The (010) surface of Rb2LiVS4 [Fddd] (6.5 Å film) was studied in r2SCAN, where its ionization energy equals 5.24 eV.
Within HSE06, the (100) surface of Ti5Ge [Cmmm] (5.8 Å film) is found to have a work function of 3.82 eV.
Si substituting for B in Li2BF5 [Fddd] (1 in 4) was studied in DD-r²SCANH (remark: doubtful), where its theoretical widest gap near the Fermi level equals 6.996 eV.
Within MS-PBEl, a (11-20) slab of wurtzite CdO [P63mc] (d_slab = 14.5 Å) (remark: doubtful: it includes the strain energy of another functional's geometry) is found to have a surface energy of 0.74 J/m2. Measurements on CdO (Fm-3m) find a mean surface energy of 0.5 J/m² (rough surface enthalpy from heat of dissolution of powder, heat of solution calorimetry).
Within PBEsol, the (100) surface of TiSiC2 [P-4m2] (14.3 Å film) is found to have a surface energy of 2.08 J/m2.
A (010) slab of GaAlSSe2 [Cc] (d_slab = 23.0 Å) was studied in rMS-RPBEl (remark: doubtful: it includes the strain energy of another functional's geometry), where its surface energy equals 0.23 J/m2.
The (100) surface of TiV2Mn [Immm] (8.8 Å film) was studied in r2SCAN (remark: doubtful), where its net moment equals 0.58 μB/atom.
Y2Pt4Ga3Si [C222] was studied in PBEsol (remark: doubtful: it relaxed to a cell whose proportions differ from the given one's by over 8%), where its density of states within about 0.4 eV of the Fermi level equals 0.431 states/eV per atom.